Calculations on vacancy-compensated Al-doped Pca2₁ ZrO2 (Al on 6.25% of cation sites, vacancies on 1.56% of O sites) with the dopants filling adjacent cation planes normal to b in turn (stress-free, Zr30Al2O63 cell, uniform polarization reversal through the tetragonal structure) with r²SCAN+rVV10 (remark: not checked against measurements; the path passes a structure below both polar states) yield an energy barrier to polarisation reversal, ΔEb of 9.0 meV per formula unit.
Calculations on HfO2 (polar orthorhombic, No. 29) doped with Mg and Ta on 6.25% and 12.5% of the cation sites respectively (stress-free, one quasi-random Hf26Ta4Mg2O64 cell, uniform polarization reversal with the polar and spacer layers swapping roles) with HSE06 on r²SCAN+rVV10 geometries (remark: not checked against measurements; may be too low, as this method's own top may lie elsewhere) yield an energy barrier to polarisation reversal, ΔEb of 22.5 meV per formula unit.
With GGA-PBEsol, we obtain for polar orthorhombic (Pca21) HfO2 with La on 6.25% of the cation sites, compensating vacancies on 1.56% of the O sites and uncompensated vacancies on 1.56% of the O sites (stress-free, one quasi-random Hf30La2O62 cell, uniform polarization reversal with the polar and spacer layers swapping roles) (remark: not checked against measurements; an electronic state is unsure) an energy barrier to polarisation reversal, ΔEb of 74.6 meV per formula unit and an end-point energy difference of the switching path (final minus initial) at fixed dopant arrangement of 26.5 meV per formula unit.
With HSE06 on r²SCAN+rVV10 geometries, we obtain for wurtzite AlN with Zn on 16.7% of the cation sites and Zr on 16.7% of the cation sites ((0001) film at 0% biaxial strain, one quasi-random Al32Zn8Zr8N48 cell, lowest unconstrained path found for polarization reversal in 48 formula units) (remark: not checked against measurements) an energy barrier to polarisation reversal, ΔEb of 71.1 meV per formula unit.
With r²SCAN, we obtain for Mg-Hf co-doped wurtzite AlN with 16.7% Mg and 16.7% Hf on the cation sites ((0001) film at +1% biaxial strain, one quasi-random Al32Mg8Hf8N48 cell, lowest unconstrained path found for polarization reversal in 48 formula units) (remark: not checked against measurements) an energy barrier to polarisation reversal, ΔEb of 57.0 meV per formula unit.
With r²SCAN, we obtain for ZrO2 (polar orthorhombic, No. 29) doped with Ca and W on 3.12% and 3.12% of the cation sites respectively (stress-free, one quasi-random Zr30CaWO64 cell, lowest unconstrained path found for polarization reversal in 32 formula units) (remark: not checked against measurements) an energy barrier to polarisation reversal, ΔEb of 16.6 meV per formula unit.
With GGA-PBEsol, we obtain for ZrO2 (polar orthorhombic, No. 29) doped with Y and W on 6.25% and 3.12% of the cation sites respectively (stress-free, one quasi-random Zr29Y2WO64 cell, uniform polarization reversal with oxygen crossing the cation planes, through Pbcm) (remark: not checked against measurements) an energy barrier to polarisation reversal, ΔEb of 133.9 meV per formula unit, an end-point energy difference of the switching path (final minus initial) at fixed dopant arrangement of 0.5 meV per formula unit and a Ps along c (ΔP/2) of 66.7 μC cm⁻².
Calculations on Ga-La co-doped wurtzite AlN with 8.33% Ga and 8.33% La on the cation sites (stress-free, one quasi-random Al40Ga4La4N48 cell, lowest unconstrained path found for polarization reversal in 48 formula units) with r²SCAN+rVV10 (remark: not checked against measurements) yield an energy barrier to polarisation reversal, ΔEb of 68.1 meV per formula unit.
With HSE06 on r²SCAN+rVV10 geometries, we obtain for polar orthorhombic (Pca21) Hf0.25Zr0.75O2 with Ga on 6.25% of the cation sites and compensating vacancies on 1.56% of the O sites (stress-free, one quasi-random Zr23Hf7Ga2O63 cell, uniform polarization reversal with oxygen crossing the cation planes, through Pbcm) (remark: not checked against measurements) an energy barrier to polarisation reversal, ΔEb of 162.4 meV per formula unit.
Calculations on cation-deficient wurtzite Zn0.67Mg0.33O with 4.17% of cation sites vacant to compensate Sn on 4.17% of cation sites (stress-free, one quasi-random Zn28Mg16Sn2O48 cell, uniform polarization reversal through the layered hexagonal structure) with DFT-LDA (remark: not checked against measurements) yield an energy barrier to polarisation reversal, ΔEb of 20.7 meV per formula unit, an end-point energy difference of the switching path (final minus initial) at fixed dopant arrangement of -1.7 meV per formula unit and a Ps along c (ΔP/2) of 70.2 μC cm⁻².
Calculations on wurtzite Al0.67Sc0.33N containing 16.7 at.% yttrium relative to total cations ((0001) film at 0% biaxial strain, one quasi-random Al24Sc16Y8N48 cell, lowest unconstrained path found for polarization reversal in 48 formula units) with HSE06 on r²SCAN+rVV10 geometries (remark: not checked against measurements) yield an energy barrier to polarisation reversal, ΔEb of 43.1 meV per formula unit.
Calculations on polar orthorhombic (Pca21) Hf0.5Zr0.5O2 with Ti on 12.5% of the cation sites ((111) film at -2% biaxial strain, one quasi-random Hf14Zr14Ti4O64 cell, uniform polarization reversal with oxygen crossing the cation planes, through Pbcm) with r²SCAN+rVV10 (remark: not checked against measurements) yield an energy barrier to polarisation reversal, ΔEb of 101.7 meV per formula unit, an end-point energy difference of the switching path (final minus initial) at fixed dopant arrangement of -2.2 meV per formula unit, a Ps along c (ΔP/2) of 66.0 μC cm⁻² and an OOP spontaneous polarization of 39.4 μC cm⁻².
Calculations on wurtzite-phase GaN in which phosphorus occupies 4.17% of the anion positions (stress-free, Ga48P2N46 cell, lowest unconstrained path found for polarization reversal in 48 formula units) with DFT-LDA (remark: not checked against measurements) yield an energy barrier to polarisation reversal, ΔEb of 117.8 meV per formula unit.
With DFT-LDA, we obtain for HfO2 (polar orthorhombic, Pca2_1) with Sr on 3.12% of cation sites and O-site vacancies of which 1.56% of O sites are compensating and 1.56% uncompensated (stress-free, one quasi-random Hf31SrO62 cell, uniform polarization reversal with oxygen crossing the cation planes, through Pbcm) (remark: not checked against measurements) an energy barrier to polarisation reversal, ΔEb of 153.3 meV per formula unit, an end-point energy difference of the switching path (final minus initial) at fixed dopant arrangement of 8.0 meV per formula unit and a Ps along c (ΔP/2) of 65.4 μC cm⁻².
Calculations on polar orthorhombic (Pca21) Hf0.5Zr0.5O2 with La on 6.25% of the cation sites and H on 3.12% of the anion sites (stress-free, one quasi-random Hf15Zr15La2O62H2 cell, lowest unconstrained path found for polarization reversal in 32 formula units) with r²SCAN+rVV10 (remark: not checked against measurements) yield an energy barrier to polarisation reversal, ΔEb of 39.8 meV per formula unit.
Calculations on polar o-HfO2 with 6.25% of the cations replaced by Y and 1.56% of the O sites left vacant as compensation ((001) film at +1% biaxial strain, one quasi-random Hf30Y2O63 cell, uniform polarization reversal through the tetragonal structure) with DFT-LDA (remark: not checked against measurements; the tetragonal structure is no minimum here, so the path may pass by others) yield an energy barrier to polarisation reversal, ΔEb of 66.2 meV per formula unit, an end-point energy difference of the switching path (final minus initial) at fixed dopant arrangement of 15.4 meV per formula unit and a Ps along c (ΔP/2) of 49.2 μC cm⁻².
Calculations on Ca-Sn co-doped wurtzite AlN with 4.17% Ca and 4.17% Sn on the cation sites (stress-free, one quasi-random Al44Ca2Sn2N48 cell, uniform polarization reversal through the layered hexagonal structure) with HSE06 on r²SCAN+rVV10 geometries (remark: not checked against measurements) yield an energy barrier to polarisation reversal, ΔEb of 234.7 meV per formula unit.
Calculations on Mg-Zr co-doped wurtzite GaN with 16.7% Mg and 16.7% Zr on the cation sites ((0001) film at 0% biaxial strain, one quasi-random Ga32Mg8Zr8N48 cell, lowest unconstrained path found for polarization reversal in 48 formula units) with HSE06 on r²SCAN+rVV10 geometries (remark: not checked against measurements) yield an energy barrier to polarisation reversal, ΔEb of 83.8 meV per formula unit.
Calculations on HfO2 (polar orthorhombic, No. 29) doped with Al and V on 3.12% and 3.12% of the cation sites respectively (stress-free, one quasi-random Hf30AlVO64 cell, uniform polarization reversal with the polar and spacer layers swapping roles) with r²SCAN (remark: not checked against measurements) yield an energy barrier to polarisation reversal, ΔEb of 28.8 meV per formula unit, an end-point energy difference of the switching path (final minus initial) at fixed dopant arrangement of -3.6 meV per formula unit and a Ps along c (ΔP/2) of 44.4 μC cm⁻².
Calculations on wurtzite AlN with Ca on 25% of the cation sites and Ge on 25% of the cation sites (stress-free, one quasi-random Al24Ca12Ge12N48 cell, uniform polarization reversal through the layered hexagonal structure) with r²SCAN (remark: not checked against measurements) yield an energy barrier to polarisation reversal, ΔEb of 307.1 meV per formula unit, an end-point energy difference of the switching path (final minus initial) at fixed dopant arrangement of 9.4 meV per formula unit and a Ps along c (ΔP/2) of 118.6 μC cm⁻².
Calculations on N,F-codoped polar orthorhombic ZrO2 (Pca2_1) with N on 3.12% and F on 3.12% of the anion sites (stress-free, Zr32O60N2F2 cell, lowest unconstrained path found for polarization reversal in 32 formula units) with HSE06 on r²SCAN+rVV10 geometries (remark: not checked against measurements; its saddle is one of uniform reversal) yield an energy barrier to polarisation reversal, ΔEb of 43.7 meV per formula unit.
Calculations on strontium-substituted HfO2 in the ferroelectric o-phase (Pca21) with a cation doping level of 6.25%, a compensating vacancy concentration of 3.12% of O sites and sequential dopant filling of adjacent (001) cation layers (stress-free, Hf30Sr2O62 cell, lowest unconstrained path found for polarization reversal in 32 formula units) with r²SCAN+rVV10 (remark: not checked against measurements) yield an energy barrier to polarisation reversal, ΔEb of 51.4 meV per formula unit.
Calculations on Mg-W co-doped wurtzite GaN with 25% Mg and 8.33% W on the cation sites (stress-free, one quasi-random Ga32Mg12W4N48 cell, lowest unconstrained path found for polarization reversal in 48 formula units) with DFT-LDA (remark: not checked against measurements) yield an energy barrier to polarisation reversal, ΔEb of 108.0 meV per formula unit.
With r²SCAN, we obtain for polar o-Hf0.5Zr0.5O2 with 12.5% of the cations replaced by Gd and 3.12% of the O sites left vacant as compensation ((001) film at -2% biaxial strain, one quasi-random Hf14Zr14Gd4O62 cell, lowest unconstrained path found for polarization reversal in 32 formula units) (remark: not checked against measurements) an energy barrier to polarisation reversal, ΔEb of 54.8 meV per formula unit.